## Mg2STe (R3m), +4.5% shear strain between [1-100] and [0001]
PET-OMat-S (machine-learned potential) results
energy relative to the unstrained cell: 2.120 meV/atom
shear stress: 0.514 GPa

## Ge3Se2Sn2Te3 (No. 8)
r2SCAN meta-GGA results
hole mass (harmonic mean over directions): 0.141 m_e

## Heusler Co2FeGe, -0.8% uniaxial strain along [111]
HSE06 hybrid DFT results
calculated band gap: 0.00 eV

## FeSi (No. 191), on the lattice of FeGe
r2SCAN meta-GGA results
mean distance to the nearest neighbour: 2.502 Å
mean distance from the Si site to its 6 nearest neighbours: 2.509 Å

## Mg5STe4 (No. 160)
HSE06 hybrid DFT results
calculated smallest direct gap: 2.725 eV

## B4GaN3P2 (No. 8)
HSE06 hybrid DFT results
volume: 9.2 Å³ per atom

## ThCr2Si2-type GdIr2Si2, +1% biaxial strain in the (001) plane
GGA-PBEsol results
strain normal to the (001) plane: -0.638 %

## monoclinic O4WZn, +2% uniaxial strain along [010]
MACE-MPA-0+D3(BJ) (machine-learned potential) results
energy relative to the unstrained cell: 1.821 meV/atom
uniaxial stress, positive in tension: 2.497 GPa

## Sc3Y2N5 (Immm)
r2SCAN meta-GGA results
energy of formation: -2.09 eV per atom

## NScTi (No. 187)
GGA-PBEsol results
elastic constant C44: 51.66 GPa
Poisson's ratio (Hill average): 0.238
longitudinal speed of sound in a polycrystal: 7.501 km/s
transverse speed of sound in a polycrystal: 4.397 km/s
elastic Debye temperature: 608.9 K

## HgPdTi4 (No. 123)
r2SCAN meta-GGA results
energy of formation: -0.29 eV per atom

## Br6Rb2Ti (No. 87)
PET-OMat-S (machine-learned potential) results
energy of formation: -1.63 eV per atom
measured: Br6Rb2Ti (Fm-3m): formation enthalpy = -1517 kJ/mol

## Hg2NiRh (No. 123)
WC results
density of states within about 0.2 eV of the Fermi level: 0.333 states/eV per atom
mean Fermi velocity: 5.472 10⁵ m/s

## CsF6KZr (No. 149), -4.5% biaxial strain in the (10-10) plane
GGA-PBEsol results
remark: without LO-TO splitting
top optical phonon: 564 cm⁻¹

## BeGe2N4Zn (No. 82)
GGA-PBEsol results
mean electron mass: 0.25 electron masses

## CaAg4P2 (Cmmm), +0.8% biaxial strain in the (001) plane
PET-MAD-S 1.6 (machine-learned potential) results
volume: 18.6 Å³ per atom

## InLa2N5Sc2 (No. 160)
GGA-PBEsol results
remark: doubtful
mean electronic relative permittivity: 12.64
long-wavelength refractive index (mean over directions): 3.555

## Al4Cu2Rh (No. 65)
r2SCAN meta-GGA results
volume: 14.2 Å³ per atom

## LaLu2NO2 (P-3m1)
MACE-MPA-0 (machine-learned potential) results
energy of formation: -2.71 eV per atom

## B2Co2Ta (No. 139), -0.75% biaxial strain in the (110) plane
r2SCAN meta-GGA results
density of states within about 0.2 eV of the Fermi level: 0.481 states/eV per atom
energy relative to the unstrained cell: 2.397 meV/atom
mean in-plane stress, positive in tension: -5.528 GPa

## Ga4HgP4Te (No. 160)
r2SCAN meta-GGA results
remark: doubtful: the gap is so narrow that the bands may be crossed or inverted
calculated smallest direct gap: 0.026 eV

## WC-type SeZr (No. 187)
r2SCAN meta-GGA results
density of states within about 0.2 eV of the Fermi level: 0.093 states/eV per atom

## NiV (No. 221), on the lattice of MoV
HSEsol results
remark: without LO-TO splitting
top optical phonon: 237 cm⁻¹

## LuO8ScV2 (No. 119)
r2SCAN meta-GGA results
mean electron mass: 1.13 electron masses

## Mg2NiZn3 (No. 166)
HSE06 hybrid DFT results
energy of formation: -0.23 eV per atom

## C4CaY (No. 65)
r2SCAN meta-GGA results
bulk modulus: 91 GPa

## Cs2F5Ni (No. 123), -3.6% uniaxial strain along [001]
sX-LDA results
largest spin moment on one atom: 1.224 μB

## Nb3VW2 (No. 156)
PET-MAD-S 1.6 (machine-learned potential) results
shear modulus (Hill average): 43.94 GPa
Young's modulus (Hill average): 120.8 GPa
highest zone-centre vibration of the computed cell: 227.5 cm⁻¹
energy of mixing from V2W and Nb2W in the P-3m1 structure: 20.27 meV/atom
Poisson's ratio (Hill average): 0.374
longitudinal speed of sound in a polycrystal: 4.340 km/s

## NbO4Tl (No. 13)
GGA-PBEsol results
elastic Debye temperature: 349.6 K

## HfOS (P4/nmm)
PET-OMat-S+D3(BJ) (machine-learned potential) results
volume: 13.2 Å³ per atom

## ilmenite-type MgO3Ti, -2.4% uniaxial strain along [1-100]
r2SCAN meta-GGA results
mean transverse strain: 0.711 %

## V3CoIr2 (C2/m)
HSE12s results
volume: 12.8 Å³ per atom